Formula & Symmetry & Case & Theory & Remark & Result \\
\hline
zircon-type ScVO4 & - & Pt on the Sc site, 1 out of 6 & optPBE-vdW & - & total spin moment ms of the cell 1.002 μB; maximum site-projected spin moment 0.586 μB \\
C1 Fe1 La2 Zn1 & P4/mmm & Ni on the Zn site, 1 out of 6 & hybrid DFT (HSE06) & doubtful & total spin moment ms of the cell 12.16 μB \\
ordered Sn0.5Ge0.5Se & Pmn21 & Al on the Sn site, 25% Al substitution & DFT-LDA & - & total spin moment ms of the cell 0.931 μB; maximum site-projected spin moment 0.146 μB \\
Ag1 F2 Na1 & R-3m & Hg on the Na site, 1 out of 7 & optPBE-vdW & doubtful & total spin moment ms of the cell 0.409 μB; maximum site-projected spin moment 0.122 μB \\
Al1 Ga1 In1 P3 & Pm & Ge on the Ga site (site 1 of 2), 1 out of 4 & DFT (PBEsol) & doubtful & total spin moment ms of the cell 0.258 μB; maximum site-projected spin moment 0.039 μB \\
Cr1 Cs1 P2 S7 & C2 & N on the S site (site 4 of 4), 1 out of 28 & DFT (r2SCAN) & - & total spin moment ms of the cell 11 μB \\
Au2 Cs3 I1 & P4/mmm & Zn on the Au site, 25% Zn substitution & AM05 & doubtful & total spin moment ms of the cell 0.216 μB; maximum site-projected spin moment 0.011 μB \\
ordered PbS0.25Se0.75 & P4/mmm & neutral Se-on-Pb antisite (next to 4 S and 2 Se), 32-site supercell & DFT-LDA & doubtful & total spin moment ms of the cell 0.211 μB; maximum site-projected spin moment 0.137 μB \\
ScInAl6N8 & P3m1 & neutral Al vacancy (site 3 of 6), 48-atom cell & MGGAC & - & total spin moment ms of the cell 2.97 μB; maximum site-projected spin moment 0.512 μB \\
Br6 Ca2 Pb1 & - & Se on the Br site (next to 1 Ca and 2 Pb) in a sheet, 1 out of 18 & DFT (r2SCAN) & - & total spin moment ms of the cell 1 μB; maximum site-projected spin moment 0.487 μB \\
chalcopyrite MgGeP2 & - & Ag on the Mg site, 1 out of 10 & DFT (PBEsol) & doubtful & total spin moment ms of the cell 0.295 μB; maximum site-projected spin moment 0.036 μB \\
Ge1 Hf1 O4 & I41/a & Re on the Hf site, 1 out of 10 & DFT (PBEsol) & - & total spin moment ms of the cell 1 μB; maximum site-projected spin moment 0.598 μB \\
Ca1 Cs1 F2 H1 & P4/mmm & Bi on the Ca site, 1 out of 6 & WC & - & total spin moment ms of the cell 1 μB; maximum site-projected spin moment 0.307 μB \\
Ca1 F6 Rb2 Zn1 & Fm-3m & O on the F site, 1 out of 24 & DFT-LDA & - & total spin moment ms of the cell 1 μB; maximum site-projected spin moment 0.855 μB \\
β-ZnMoO4 & - & Au on the Mo site, 1 out of 4 & SOGGA11 & - & total spin moment ms of the cell 1 μB; maximum site-projected spin moment 0.252 μB \\
K1 O2 Rh1 & R-3m & N on the O site, 25% N substitution & TASK & - & total spin moment ms of the cell 1 μB; maximum site-projected spin moment 0.465 μB \\